Calculated properties

[r²SCAN+rVV10] H-Si(100) surface (2×1, 1 H on each dimer atom), etch step (*Si)2(*SiH)SiF + HF(g) + H2O(g) → (*Si)(*SiH)SiF2 + *SiH + H2O(g) (HF breaking the Si-Si back bond, with H2O as the proton's relay; doped with P; P in place of a subsurface Si, two bonds from the site), 1.18 nm² cell: Si-F distance at the transition state (a bond that the reaction forms) = 1.70 Å, O-H distance at the transition state (a bond that the reaction forms) = 1.00 Å, Si-H distance at the transition state (a bond that the reaction forms) = 1.94 Å, scissile F–H bond length in the transition structure = 1.67 Å, scissile O–H bond length in the transition structure = 1.25 Å, TS bond distance of the Si–Si bond cleaved in the reaction = 2.38 Å